DFT results

Within HSE06, an O vacancy in a sandwich of monoclinic HfO₂(010) between TiN(001) electrodes (at interface 1, 2.0 Å away from the last atomic plane of the electrode, bonded to 3×Hf and 1×Ti, 9.4×10¹³ cm⁻²) (remark: one site in one model; only its sign was checked against measurements) is found to have a ΔΦ_B,n (> 0 when the effective work function increases) of -0.08 eV.